CdHgTe2 in P3m1 was studied in DFT-LDA, where its elastic stiffness constant C44 equals 11.86 GPa, its Poisson's ratio (Voigt–Reuss–Hill average) equals 0.358, its polycrystalline longitudinal sound velocity equals 3.034 km/s, its vt (polycrystal) equals 1.429 km/s and its θD from the mean sound velocity equals 148.1 K.

Within DFT (PBE), BaCaTi₂O₆ (barium calcium titanium oxide) in Pmm2 is found to have an average volume per atom of 13.0 Å³/atom.